First-principles data

Task: estimate the optB88-vdW//rev-vdW-DF2 result for the reaction Al(CH3CH(CH3)O)(N(CH3)2)2* → Al(CH3CH(CH3)O)(N(CH3)2)* + N(CH3)2* on Al-terminated γ-TiAl(110) (remark: the same calculation in rev-vdW-DF2 missed its lab check).
Answer: intrinsic activation energy of the surface step, from the adsorbed reactant 0.67 eV and apparent activation energy relative to the gas-phase reactant -2.51 eV

Q: What does RPBE//rev-vdW-DF2 give for the reaction Al(CH2CHCH2)Cl2* → Al(CH2CHCH2)Cl* + Cl* on Al/Rh-terminated RhAl(110)?
A: The intrinsic activation energy of the surface step, from the adsorbed reactant is 0.13 eV and the apparent activation energy relative to the gas-phase reactant is -0.96 eV.

Q: What does rev-vdW-DF2 give for loss of one O atom from adsorbed RuO4 to the surface, forming RuO3* and O*, on Al-terminated RuAl(100) (remark: this method missed its lab check; the surface itself rearranges; the barrier may be too low, as DFT didn't follow the whole path)?
A: The intrinsic activation energy of the surface step, from the adsorbed reactant is 0.74 eV.

Task: estimate the optB88-vdW//rev-vdW-DF2 result for the dissociation of adsorbed Al(CH3) into adsorbed Al and CH3 on the Ru(10-11) surface (remark: the same calculation in rev-vdW-DF2 missed its lab check).
Answer: intrinsic activation energy of the surface step, from the adsorbed reactant 0.66 eV

Task: estimate the RPBE//rev-vdW-DF2 result for *CO2 → *CO + *O on Mo(110) predosed with oxygen to 6.2 atoms nm⁻² (surface cell area 1.12 nm²) (remark: the layer rearranges into a higher form than its reference, and a lower one may exist).
Answer: intrinsic activation energy of the surface step, from the adsorbed reactant 0.29 eV, activation energy of the reverse reaction from the separately adsorbed products 1.88 eV and transition-state energy relative to that on the clean surface, both referenced to the gas phase 0.74 eV

Task: estimate the optB88-vdW//rev-vdW-DF2 result for the reaction Mo(NH3)(CO)3* → Mo(NH3)(CO)2* + CO* on Mo/N-terminated β-Mo2N(001) (remark: the same calculation in rev-vdW-DF2 missed its lab check; only an estimate, as no saddle converged).
Answer: intrinsic activation energy of the surface step, from the adsorbed reactant 0.26 eV

Q: What does RPBE//rev-vdW-DF2 give for dissociation of adsorbed cyclo[CH(SiCl2)CHCHCHCH] into adsorbed Cp and adsorbed SiCl2 on Si-terminated C54-TiSi2(111)?
A: The intrinsic activation energy of the surface step, from the adsorbed reactant is 0.49 eV.

Task: estimate the optB88-vdW//rev-vdW-DF2 result for HfH* -> Hf* + H* on Hf/N-terminated HfN (100) (remark: the same calculation in rev-vdW-DF2 missed its lab check; the program warned about an electronic state).
Answer: intrinsic activation energy of the surface step, from the adsorbed reactant 0.92 eV

Q: What does optB88-vdW//rev-vdW-DF2 give for the reaction HCOO* → CO2* + H* on Ir(211) (remark: the same calculation in rev-vdW-DF2 missed its lab check; a much lower path may exist)?
A: The intrinsic activation energy of the surface step, from the adsorbed reactant is 1.16 eV.

Task: estimate the RPBE//rev-vdW-DF2 result for the reaction PF3* → PF2* + F* on Si-terminated PtSi(011) (axes b < a < c) (remark: the reactant is unbound in this method, so this means little).
Answer: intrinsic activation energy of the surface step, from the adsorbed reactant 0.63 eV

Task: estimate the RPBE//rev-vdW-DF2 result for the reaction Mo((CH3)3CN)2(N(CH3)2)2* → Mo((CH3)3CN)2(CH3NCH2)(N(CH3)2)* + H* on Si-terminated Mo3Si(110) (remark: the reactant is unbound in this method, so this means little).
Answer: intrinsic activation energy of the surface step, from the adsorbed reactant 0.85 eV

Task: estimate the RPBE//rev-vdW-DF2 result for the reaction (Cp)* → CHCHCHCHCH* on Si-terminated hexagonal MoSi2(10-11).
Answer: intrinsic activation energy of the surface step, from the adsorbed reactant 1.35 eV